We ran r²SCAN on NaCuCoSe2 in P3m1 and found that its B_0 is 45 GPa.

We ran r2SCAN+rVV10 on Tl2Hg3Te4 in Pmc21 and found that its mass per unit volume is 8.69 g/cm3, its energy relative to competing phases is 41 meV/atom and its cohesive energy (E_coh) is 2.08 eV/atom.

We ran r2SCAN+U on Y3GaO6 in R-3 and found that its net magnetic moment μ is 0.0 Bohr magnetons per atom.

When MgZrFe4 in F-43m is calculated with PBEsol, the net magnetic moment μ is 0.9 Bohr magnetons per atom.

We ran r2SCAN+U on Ni3Cr4NbO12 in P1 and found that its ΔH_f is -2.1 eV/atom.

We ran r²SCAN on PdAgGa2 in P4_2/mnm and found that its atomic volume is 18 Å^3/atom.

We ran r²SCAN on the V3CoNi2Si3(131) surface in Amm2 and found that its surface energy γ is 2.4 J/m^2.

When CoMnS2 in P3m1 is calculated with r²SCAN, the atomic volume is 20 Å^3/atom.

We ran r2SCAN+U on CeReCl7 in P4_2/mmc and found that its ΔH_f is -1.5 eV/atom.

When ZrSnGeO6 in P42nm is calculated with r2SCAN+U+rVV10, the atomic volume is 11 Å^3/atom.

When Ni3Ga2As in Pmn21 is calculated with r²SCAN, the B_0 is 143 GPa.

We ran HSE06 on Fe3MoO6 in Ia-3 (remark: the magnetic order is undecided) and found that its net magnetic moment μ is 0.2 Bohr magnetons per atom.